First-principles data

r²SCAN gives neutral nitrogen at an interstitial site (N(i)) in Li2IrSi3 in P6_3/mmc, no. 194 (36-atom supercell) a N(E) within ~0.4 eV of E_F of 0.250 states/eV per atom.
HSE gives neutral antisite phosphorus on the aluminum sublattice (PAl) in ordered Ga0.5Al0.5P0.75Sb0.25 in C2, no. 5 (32-atom supercell) (remark: doubtful) a theoretical maximum gap around the Fermi energy of 0.414 eV.
r²SCAN predicts that a neutral S interstitial in Pb8SSe7 in Pmmm (32-atom cell, from the pure elements) has a defect formation energy of 1.4 eV.
GGA-PBEsol gives the neutral hafnium vacancy (VHf) (site 2 of 2) in Hf3Rh2NiInAl2 in Cm, no. 8 (27-atom supercell, elemental reference states) a defect formation energy of 3.4 eV.